Computed values

m-ZrO$_2$, nitrogen-yttrium pair (N$_{\mathrm{O}}$–Y$_{\mathrm{Zr}}$), charge +3, spin 1/2, on the O site with 3 Zr at a mean 2.09 Å, about C1 symmetry, nucleus: Zr with 7 O at 2.02 to 2.35 Å, 3.15 Å from the atom with the most spin
functional: PBEsol on HSE06 geometries
quadrupole coupling eQVzz/h of ⁹¹Zr: -37.4 MHz
net spin on the atom (in its Voronoi cell): 0.014 electrons

the transition state of the gas-phase ligand exchange CoCl2 + Al(N(CH3)2)3 → Co(N(CH3)2)Cl + Al(N(CH3)2)2Cl, quartet path
functional: ωB97X-D3(BJ)
magnitude of the imaginary frequency: 38 cm-1
total Hirshfeld charge on the first reactant's atoms: -0.24 e
net spin population on the first reactant's atoms: 2.90

orthorhombic GeAsSe [#52], substitutional tellurium on the selenium site
functional: r2SCAN+rVV10
distance from the Te atom to its nearest neighbour, Ge (charge 0): 2.55 Å
displacement of the Te atom from the lattice site (charge 0): 0.17 Å

extra nickel atom in a borosilicate glass with four B to 15 Si atoms, +1 charge state, Fermi level at the middle of the gap, averaged over supercells using the most stable site in each
functional: DD-PBE0 on r2SCAN geometries
remark: not checked against measurements; the glass is a bond-switching model
solution energy (against a free Ni atom): -2.01 eV

Si–Ge bond cleavage in Si(OH)$_3$-Ge(GeH$_3$)$_3$ (a cluster model of SiGe) by OH⁻ in aqueous solution, extra explicit waters: 3, etchant: 1 M, mechanism: associative
functional: ωB97M-V/C-PCM//B3LYP-D4
remark: this method missed its lab check; the change with temperature is unreliable; ωB97M-V's barriers for Ge and SiGe are far above those from measured etch rates
log10 of the Eyring rate per bond in s⁻¹ (80 °C, 1 mol/L of etchant): 5.5

CoCl$_2$(10-14) slab with one more CoCl$_2$ unit, reaction Co(acac)* + Cl* + Hacac(g) → Co(acac)2* + HCl(g) at the added Co atom (originally bonded to 4 Cl), surface area of 1.49 nm² per cell
functional: rev-vdW-DF2//r2SCAN+rVV10
remark: not checked against measurements; its electronic state is in doubt
reaction energy of the ligand's uptake: 0.22 eV

cubic Mo$_3$Al [#223], bound C–vacancy pair, with the vacancy on the Al site,
functional: r2SCAN+rVV10 on rescaled r2SCAN geometries
remark: not checked against measurements
log10 of the vacancies per host atom needed to trap half of the C (100 °C): -29.1
log10 of the vacancies per host atom needed to trap half of the C (400 °C): -16.6
log10 of the vacancies per host atom needed to trap half of the C (800 °C): -10.9

an O vacancy with added NH near the interface of orthorhombic HfO2(100) on amorphous SiO2, 0.7 Å into the orthorhombic HfO2 from interface 1
functional: TASK
remark: one site in one model; the passivant doesn't stay bonded at the defect; its depth differs with its charge; the same calculation in HSE06 missed its lab check
transition level above valence band of orthorhombic HfO2 (+4/+2): 1.77 eV
transition level above valence band of orthorhombic HfO2 (+2/0): 1.47 eV

amorphous InGaZnO4 (cooled at 270 K/ps), O atom (bonded to 2 In and 2 Zn; 3.51 Å from the defect) at an O vacancy with one H 3.0 Å away (charge -1; as H on metal; the missing O was bonded to 1 In, 1 Ga and 1 Zn; the metals nearest to the vacant site are Zn at 1.6 Å, In at 2.0 Å, Ga at 2.5 Å, Zn at 3.1 Å and Zn at 3.5 Å)
functional: LAK on r2SCAN geometries
remark: such values missed their lab check; a learned potential made the glass; it may ionize in a larger cell; metals trap two of the electrons, and in HSE06 such forms are almost never as stable as charge +1; includes a lasting rearrangement of the glass
quadrupole coupling C_Q of ¹⁷O: 2.64 MHz

amorphous In-Ga-Zn-O (In:Ga:Zn = 1:4:1), O atom (bonded to 3 In and 1 Ga at 2.03 to 2.23 Å), undefected host, quenched structure no. 7
functional: HSE06 on r2SCAN geometries
remark: such values missed their lab check; a learned potential made the glass
quadrupole coupling C_Q of ¹⁷O: 2.52 MHz

wurtzite ZnO, substitutional copper on the zinc site, q = +1, S = 2/2, n$_{def}$ = 1×10²⁰ cm⁻³, without phonon–carrier scattering, orientational average
functional: PBEsol (partly with r2SCAN force constants) + T-matrix and Boltzmann transport
remark: the same calculation in r2SCAN missed its lab check on dopants that give free carriers; the defect's scattering is probably a little low; leaves out scattering by the defect's spin or reorientation; the change in the bonds probably reaches beyond the atoms calculated; from a small supercell, whose images affect the defect strongly; sensitive to a small gap between the defect's levels
reduction of the lattice thermal conductivity at 300 K: 22 %
added thermal resistivity at 300 K: 6.0 m K/kW

amorphous In-Zn oxide (In:Zn = 1:1), O atom (bonded to 2 In and 2 Zn; 3.04 Å from the defect) at an O vacancy with one H 2.0 Å away (charge -1; as H on metal; the missing O was bonded to 3 In and 1 Zn; the metals nearest to the vacant site are Zn at 1.5 Å, In at 2.0 Å, In at 2.3 Å, In at 2.8 Å and In at 3.0 Å)
functional: r²SCAN
remark: such values missed their lab check; a learned potential made the glass; it may ionize in a larger cell; metals trap two of the electrons, and in HSE06 such forms are almost never as stable as charge +1
quadrupole coupling C_Q of ¹⁷O: 2.80 MHz
field-gradient asymmetry η: 0.83

Ge4SeS3 [P-1], Si on Se's site, an ordered alloy
functional: DD-RSH-CAM
remark: a further charge may be stable; a charge may not be stable
highest stable charge: 4 e

gas-phase reaction Ir(Me-amd)(CO)$_2$ + H → Ir(CH$_3$NC(CH$_2$)NCH$_3$)(CO)$_2$ + H$_2$, Me-amd: N,N'-dimethylacetamidinate
functional: transition-state theory with Eckart tunneling on ωB97M-V//ωB97X-D3(BJ)
remark: not checked against measurements; the pair may be trapped as a complex
log10 of the reaction probability per collision (100 °C, high-pressure limit): -6.9
log10 of the reaction probability per collision (200 °C, high-pressure limit): -6.1
log10 of the reaction probability per collision (300 °C, high-pressure limit): -5.5
log10 of the reaction probability per collision (400 °C, high-pressure limit): -5.0

aqueous cleavage of the Ge-Ge bond of Ge(OGeH3)(GeH3)2-GeH3 (a cluster model of germanium under its native oxide) by F⁻, extra explicit H2O: 3, etchant: 1 mol/L, pathway: direct, no adduct
functional: LC-ωPBE-D3(BJ)/SMD//B3LYP-D4
remark: this method missed its lab check
Gibbs energy of the reactant complex relative to the separated reactants (25 °C): 31.1 kJ/mol
Gibbs energy of the intermediate relative to the separated reactants (with the bond broken and a new group on the center, 25 °C): 133.7 kJ/mol
Gibbs energy of the second transition state relative to the separated reactants (Ge-O forms and H transfer, 25 °C): 152.3 kJ/mol
Gibbs energy of the product complex relative to the separated reactants (25 °C): 56.4 kJ/mol

hydroxylated α-Al2O3(0001), with 5.1 terminal OH and 5.1 bridging OH per nm², C atom (bonded to 3 H and C) of intact adsorbed EtOH, coverage 0.73 per nm²
functional: r2SCAN ΔSCF on r2SCAN+rVV10 geometries
remark: a bond of the surface opens
core-level C 1s binding energy (from the vacuum level of the adsorbate-free surface, calibrated to one measured line): 291.36 eV

F-terminated m-HfO$_2$(-111) (18.3 F nm⁻²), ligand transfer F* + In(CH3)3 → CH3* + InF(CH3)2, which hands CH3 to a top Hf atom (originally bonded to 5 F and 3 O), surface area of 1.31 nm² per cell
functional: HSE06-D3(BJ)//r2SCAN+rVV10
remark: r2SCAN+rVV10 missed its lab check on barriers; a barrierless path may exist; a lower path may exist; the starting site has a lower form; the surface is metastable, as it has a lower form
activation barrier (from the adsorbed state): 0.53 eV
transition-state energy (relative to the separated reactants): -0.18 eV
reverse barrier (from the adsorbed products): 1.00 eV

cubic RuAl [#221], gallium diffusing by the vacancy mechanism, substitutional on the Al site, paired with V_Al
functional: r²SCAN
remark: a structure wasn't relaxed in its final electronic state; in the lowest pair an atom of Ru has filled the Al vacancy and left its own site empty
Bader charge of Ga (in the lowest state): 0.37 e
magnetic moment of Ga (in the lowest state): 0 μB
relaxation volume (in the lowest state): -0.6 Å³
shortest Ga-Ru distance (in the lowest state): 2.57 Å
shortest Ga-Al distance (in the lowest state): 2.98 Å

gaseous BMe, name: methylboron
functional: binary-encounter-Bethe (BEB) theory on Hartree-Fock orbitals with an ωB97M-V threshold
remark: this method missed its lab check
peak total electron-impact ionization cross section: 5.25 Å²

4H-SiC [P63mc], Y on Si's site, on the quasi-cubic site of Si, net spin 0 μB at charge +1 and 1 μB at charge 0
functional: r²SCAN
remark: the spin is unsure; may be a broken-symmetry spin state; one charge would lose its carrier to a band
mass-weighted displacement ΔQ between the charge states (+1/0): 1.40 amu^½ Å
largest displacement of an atom between the charge states (+1/0): 0.14 Å

non-crystalline In-Ga oxide of metal composition In:Ga = 1:2, O atom (neighbours Ga at 1.88 Å (which has 4 O), Ga at 1.93 Å (4 O), In at 2.12 Å (6 O); 2.1 Å from the defect) at an O vacancy (charge +2; the missing O was bonded to 3 In and 1 Ga; nearest metals Ga at 2.3 Å, In at 2.3 Å, In at 2.4 Å, In at 2.7 Å and Ga at 2.9 Å)
functional: LAK on r2SCAN geometries
remark: such values missed their lab check; a learned potential made the glass
quadrupole coupling C_Q of ¹⁷O: 3.77 MHz
field-gradient asymmetry η: 0.34

GaN(10-10), with one F on each top Ga and one H on each top N, etch step *Ga + *NH + HCl(g) + H2O(g) → *Ga-Cl + *NH-H + H2O(g) (HCl splitting its H-Cl bond over Ga and NH, with H2O as the proton's relay), 0.99 nm² cell
functional: transition-state theory on r2SCAN+rVV10
remark: not checked against measurements; a barrierless path may exist; the products lie above the transition state
log10 of the rate constant of crossing the barrier in s⁻¹ (from the adsorbed state, 25 °C): -17.8
log10 of the rate constant of crossing the barrier in s⁻¹ (from the adsorbed state, 250 °C): -5.9
log10 of the rate constant of crossing the barrier in s⁻¹ (from the adsorbed state, 600 °C): 0.4

bilayer of BiTeI (Te-Bi-I from the bottom) sliding from AbC AcB to AbC BaC stacking, site letters run upward through the stack, cations lowercase and anions uppercase
functional: rev-vdW-DF2
remark: not checked against measurements
lattice constant (fixed at the lone layer's): 4.354 Å
change in the electrostatic potential step (vacuum above minus below): -44.8 mV
switchable 2D polarization (half the magnitude of the change in the vertical dipole per area): 0.198 pC/m

alpha-MoTe$_2$, substitutional beryllium on the molybdenum site
functional: r2SCAN+rVV10
remark: this charge state isn't settled
distance from the Be atom to its nearest neighbour, Te (charge +2): 2.49 Å
displacement of the Be atom from the lattice site (charge +2): 1.39 Å
distance from the Be atom to its nearest neighbour, Te (charge +1): 2.50 Å
displacement of the Be atom from the lattice site (charge +1): 1.35 Å
distance from the Be atom to its nearest neighbour, Te (charge 0): 2.55 Å
displacement of the Be atom from the lattice site (charge 0): 1.23 Å